formula	system	method	remark	core-level W 4f7/2 binding energy (from the Fermi level, calibrated to one measured line) [eV]	core-level W 4f7/2 binding-energy shift (relative to the substrate's own line) [eV]
W(110) (clean surface)	surface W atom (bonded to H and 10 W, and to C of the adsorbate; level with the adsorbate-free surface's top heavy atom; one of 3 alike) beside reacted Ti(NMe2)4 (split into C8H23N4Ti (on W) and H (on W)), surface coverage 0.88 nm⁻²	RPBE ΔSCF on r2SCAN+rVV10 geometries	its lab check passed, but had no case like this; other products may be lower	31.20	-0.19